First-principles data

formula & space group & system & experiment & theory & remark & static permittivity \\
\hline
K₃H₂F & P3̄m1, #164 & - & - & PBEsol & - & 7.1 \\
Sn₂GeSiO₈ & C2/m, #12 & - & - & PBEsol & - & 13.5 \\
BaSrCa₃Te₅ & Cm, #8 & - & - & PBEsol & - & 12.8 \\
SbAsP₆ & R3, #146 & - & - & PBEsol & doubtful & 30.3 \\
Mg2SiO4 & I-42d & at 1.5 GPa & Mg2SiO4 (forsterite, Pnma) at ambient pressure: static permittivity 6.2 (at 1 MHz) & r²SCAN & - & 8.9 \\
Cd2SnSiP4 & I-4 & +1.2% biaxial strain in the (110) plane & - & PBEsol & doubtful & 14.8 \\
Be2Zn2TeSe3 & Pm & -1% biaxial strain in the (100) plane & - & r²SCAN & - & 8.8 \\
MgGa₂HfO₆ & R3, #146 & - & - & PBEsol & - & 15.9 \\
cubic BN & - & ε_[001] = +2%, uniaxial & unstrained BN (zincblende, F-43m): static permittivity 7.1 & r2SCAN+D3(BJ) & - & 7.0 \\
Al₄PAs₂Sb & R3m, #160 & - & - & PBEsol & doubtful & 12.0 \\
Sc₂AlF₉ & P3̄m1, #164 & - & - & r²SCAN & - & 6.4 \\
BaCF & C2/m, #12 & +2.4% (001) biaxial strain, out-of-plane dimension fixed & - & r²SCAN & - & 9.3 \\
ZnTiO3 & Cmc21 & - & ZnTiO3 (R-3): static permittivity 21 (ceramic, microwave frequency) & r²SCAN & - & 119.1 \\
CaPtAs₂O₈ & C2/m, #12 & +2% (001) biaxial strain & - & r²SCAN & - & 11.2 \\
Al5PAs4 & R3m & - & - & PBEsol & - & 11.3 \\
Y6MoO12 & R-3 & +3% uniaxial strain along [11-20] & - & r²SCAN & - & 33.9 \\